First-principles data

## Sr2Cu(AsO4)2 (C2/m)
r2SCAN+U results
formation energy relative to the convex hull: 9 meV atom⁻¹

## Cs2LiMnC6N6 (C2/m, no. 12)
r2SCAN results
formation energy relative to the convex hull: 161 meV atom⁻¹
E_coh per atom: 5.25 eV atom⁻¹
density: 2.71 g/cm3

## BaRh2Sn (P63/mmc)
r2SCAN results
formation energy relative to the convex hull: 23 meV atom⁻¹

## PuTlI4 (C2/m, no. 12)
r2SCAN+rVV10 results
formation energy relative to the convex hull: 35 meV atom⁻¹

## Ba6As2P (P21/c, no. 14)
r2SCAN+rVV10 results
formation energy relative to the convex hull: 55 meV atom⁻¹
density of states at the Fermi energy: 0.17 per eV per atom
γ_bare: 3.69 mJ/(mol K²)

## Sm2BiHO (I-4m2)
r2SCAN results
formation energy relative to the convex hull: 9 meV atom⁻¹
SOC-corrected formation energy: -1.898 eV atom⁻¹

## Al5Fe6Ge (P2/m, no. 10)
r2SCAN results
formation energy relative to the convex hull: 59 meV atom⁻¹
density of states at the Fermi energy: 0.26 per eV per atom
γ_bare: 7.4 mJ/(mol K²)

## Mn9Ti2Zr (C2/m, no. 12)
r2SCAN results
formation energy relative to the convex hull: 68 meV atom⁻¹

## RuMnCrSi (I-4m2, no. 119)
r2SCAN results
formation energy relative to the convex hull: 101 meV atom⁻¹
E_coh per atom: 4.72 eV atom⁻¹
density of states at the Fermi energy: 0.44 per eV per atom
γ_bare: 4.16 mJ/(mol K²)
density: 7.54 g/cm3

## Rb4NpO6 (R-3c)
r2SCAN results
formation energy relative to the convex hull: 83 meV atom⁻¹
E_coh per atom: 4.30 eV atom⁻¹
density: 4.89 g/cm3

## TcNp3Na4N8 (R-3m, no. 166)
r2SCAN results
formation energy relative to the convex hull: 76 meV atom⁻¹

## Sr5TaN4F2 (Amm2)
r2SCAN results
formation energy relative to the convex hull: 70 meV atom⁻¹
E_coh per atom: 5.00 eV atom⁻¹
SOC-corrected formation energy: -1.849 eV atom⁻¹

## CuNb3C (Cmcm, no. 63)
r2SCAN results
formation energy relative to the convex hull: 70 meV atom⁻¹

## Mn8Nb3Sc (Cm, no. 8)
r2SCAN results
formation energy relative to the convex hull: 7 meV atom⁻¹

## Ga2Sm3 (I4/mcm, no. 140)
r2SCAN results
formation energy relative to the convex hull: 0.0 meV atom⁻¹

## FeRb2O4 (Pnma, no. 62)
r2SCAN+U results
formation energy relative to the convex hull: 60 meV atom⁻¹

## TiMnFe (Imma)
r2SCAN results
formation energy relative to the convex hull: 23 meV atom⁻¹

## Sm2O2Te (I4/mmm, no. 139)
r2SCAN results
formation energy relative to the convex hull: 0.0 meV atom⁻¹
SOC-corrected formation energy: -3.208 eV atom⁻¹

## AlIn5Ca (P4/mmm, no. 123)
r2SCAN results
formation energy relative to the convex hull: 63 meV atom⁻¹

## Y5Co2O12 (P1)
r2SCAN+U results
formation energy relative to the convex hull: 22 meV atom⁻¹

## BiNa2K3F9 (P-3m1, no. 164)
r2SCAN results
formation energy relative to the convex hull: 82 meV atom⁻¹
E_coh per atom: 3.70 eV atom⁻¹
density: 3.54 g/cm3
SOC-corrected formation energy: -2.674 eV atom⁻¹

## V3OF11 (P21, no. 4)
r2SCAN+U+rVV10 results
formation energy relative to the convex hull: 13 meV atom⁻¹

## Nb4GaSiC2 (P-6m2)
r2SCAN results
formation energy relative to the convex hull: 54 meV atom⁻¹

## Ho4DySm3 (Pmn21, no. 31)
r2SCAN results
formation energy relative to the convex hull: 13 meV atom⁻¹